Calculated properties

crystal & symmetry & system & method & remark & result \\
\hline
NiPtBi$_{2}$O$_{8}$ & P2/m, no. 10 & tin atom occupying a bismuth lattice site (SnBi), 1 of 4 replaced & r²SCAN & - & ΔE$_{sub}$ -2.06 eV \\
Hf$_{4}$Ru$_{3}$Ir & I4/mmm, no. 139 & - & r2SCAN+rVV10 & - & theoretical energy band gap 0.00 eV \\
Cd$_{4}$SSe$_{2}$Te & I$\bar{4}$2m, no. 121 & - & r2SCAN+D4 & doubtful: it includes the strain energy of another functional's geometry & formation energy -0.71 eV per atom \\
Nb$_{3}$VS$_{10}$ & Pm, no. 6 & - & HSE06+D3 & - & a-axis length 6.160 Å; b 4.454 Å; lattice constant c 14.22 Å; crystal density 2.769 g cm⁻³; avg. NN distance r$_{NN}$ 2.201 Å; conventional-cell β 90.34 deg \\
Pd$_{5}$NiGeSi$_{2}$ & Amm2, no. 38 & (010)-oriented surface, 22.5 Å thick film & PBEsol & - & E$_{vac}$ − E$_{F}$ 4.77 eV \\
KEuSiS$_{4}$ & P2$_{1}$/m, no. 11 & antimony atom occupying a silicon lattice site (SbSi), 1 of 4 replaced & PBEsol & - & mean density of states in a window of roughly ±0.4 eV centred on E$_{F}$ 1.157 states/eV per atom; degree of spin polarisation around E$_{F}$ 91.19 %; total spin moment per cell 25.01 Bohr magnetons; max. atomic spin moment m$_{s}$ 6.463 Bohr magnetons \\
ZrRhAs & P31m, no. 157 & neutral arsenic antisite on the rhodium site (AsRh), 27-atom simulation cell, with respect to the elemental phases & PET-OMAD-S (machine-learned potential) & - & formation enthalpy 1.99 eV \\
Sc$_{3}$C$_{2}$Sb & P6$_{3}$/mmc, no. 194 & neutral scandium vacancy defect (VSc) (6-fold site), supercell of 36 atoms & PBEsol & doubtful: the average over energy may be far from the value at the Fermi level itself, and can even change the other way & mean density of states in a window of roughly ±0.4 eV centred on E$_{F}$ 0.610 states/eV per atom \\
In6Ga2Bi & C2/m & (010) surface, 4.7 Å film & r²SCAN & doubtful: it includes the strain energy of another functional's geometry & surface energy per unit area 0.36 J/m² \\
CeRuSn & C2/m, no. 12 & (001)-oriented surface, 19.2 Å thick film & HSE06 & - & E$_{vac}$ − E$_{F}$ 4.12 eV \\
Co2Rh3PtNi2 & Cm & - & PBEsol & - & mean density of states in a window of roughly ±0.4 eV centred on E$_{F}$ 1.479 states/eV per atom; degree of spin polarisation around E$_{F}$ -16.50 %; max. atomic spin moment m$_{s}$ 1.794 Bohr magnetons; formation energy referenced to the Cm phases of Co$_{5}$PtNi$_{2}$ and Rh$_{5}$PtNi$_{2}$ 19.52 meV/atom \\
Nb$_{4}$V$_{3}$MoCr$_{16}$ & P$\bar{4}$3m, no. 215 & - & r²SCAN & - & atomic volume 13.1 Å³/atom \\
ordered W$_{0.4}$Mo$_{0.6}$Se$_{2}$ & - & sulfur atom occupying a selenium lattice site (SSe) (site 2 of 5) in a sheet, 1 of 20 replaced & HISS & doubtful & electron affinity χ 3.82 eV \\
V$_{2}$MoPd & P4/mmm, no. 123 & (110)-oriented surface, 4.3 Å thick film & PBEsol & - & mean density of states in a window of roughly ±0.2 eV centred on E$_{F}$ 1.280 states/eV per atom \\
FrLiPo & P4/nmm & - & PBEsol & without LO-TO splitting & highest-frequency Γ mode without LO–TO splitting 289 cm-1 \\
SrMg$_{2}$PtGe & I4mm, no. 107 & (100)-oriented surface, 8.8 Å thick film & r2SCAN+SOC & - & E$_{vac}$ − E$_{F}$ 3.43 eV \\
RbSbF$_{3}$Br & P$\bar{1}$, no. 2 & (010)-oriented surface, 6.8 Å thick film & PBEsol & - & electron affinity χ 2.16 eV \\
CaLa$_{2}$ZrO$_{6}$ & P2$_{1}$/c, no. 14 & - & r2SCAN+D3(BJ)-ATM & - & electron effective mass m* 1.98 m_0 \\
half-Heusler HfPtPb & F$\bar{4}$3m, no. 216 & (110)-oriented surface, 9.1 Å thick film & vdW-DF-C09 & doubtful: it includes the strain energy of another functional's geometry & surface energy per unit area 1.82 J/m² \\
Co$_{2}$NiAl$_{5}$ & I4mm, no. 107 & (100)-oriented surface, 9.9 Å thick film & v2-sregTM & - & E$_{vac}$ − E$_{F}$ 4.58 eV \\
Mo$_{2}$WMn$_{6}$Si$_{3}$ & C2/m, no. 12 & - & PBEsol & - & formation energy -0.31 eV per atom \\
YGaI$_{2}$Cl$_{2}$ & P$\bar{1}$, no. 2 & - & r2SCAN+rVV10 & - & B$_{0}$ 13 GPa \\
Mg$_{2}$NbPd$_{3}$ & P4/mmm, no. 123 & (110)-oriented surface, 6.2 Å thick film & PET-MAD-S 1.6 (machine-learned potential) & - & surface energy per unit area 1.60 J/m² \\
SnTiO3 & P21/m & (010) surface, 3.7 Å film & r2SCAN+rVV10 & - & valence band maximum below the vacuum level 6.29 eV \\
NiCuSn$_{4}$ & P4/mmm, no. 123 & - & WC & - & mean density of states in a window of roughly ±0.4 eV centred on E$_{F}$ 0.414 states/eV per atom \\
Zr$_{3}$SiS$_{8}$ & P$\bar{3}$m1, no. 164 & - & rVV10 & - & atomic volume 22.0 Å³/atom \\
Ti$_{2}$FePt & P4/mmm, no. 123 & - & PBEsol & - & B$_{0}$ 209 GPa \\
Sc$_{4}$C$_{2}$F$_{3}$ & P$\bar{3}$m1, no. 164 & nanosheet, 1L & rVV10 & - & cleavage energy 0.33 J/m² \\
Au$_{2}$Sn$_{3}$ & R$\bar{3}$c, no. 167 & (10$\bar{1}$1)-oriented surface, 8.8 Å thick film & LDA & - & theoretical energy band gap 0.00 eV \\
Rh4Pt5 & - & (110) film, about 12 Å thick ({100} on the underlying cubic axes) & PBEsol & - & a-axis length 3.854 Å; b 11.57 Å; avg. NN distance r$_{NN}$ 2.675 Å; thickness t measured between outermost atomic centres 9.521 Å \\
Li2TlCl3 & - & (010) film, about 8 Å thick (on the ordered crystal's own axes), with Rb for the outermost Tl & PBEsol & - & electron affinity χ 1.78 eV \\
Ta$_{2}$RuAl$_{3}$ & P6$_{3}$/mmc, no. 194 & neutral ruthenium vacancy defect (VRu), 36-atom simulation cell, with respect to the elemental phases & r2SCAN+D3(BJ)-ATM & - & formation enthalpy 2.75 eV \\